Simulation summary

Calculations on the band of the symmetric C-H stretch of CH3 bonded to C (the lower in wavenumber of 2 such; one mode per cell) at the reacting site before the step (O)2Hf(NEtMe)2* + H2O → (O)2Hf(NEtMe)(OH)* + HNEtMe (earlier: Hf(NEtMe)4 binds at O-H and loses NEtMe as HNEtMe, then the grafted group loses NEtMe as HNEtMe to another O-H) on a-SiO$_2$ terminated by OH at an areal density of 4.1 nm⁻² (1.5 nm² surface cell) with rev-vdW-DF2 (remark: one small patch, and a learned potential made the glass) yield a d$_{avg}$ of the bonds involved in the stretching mode of 1.106 angstrom.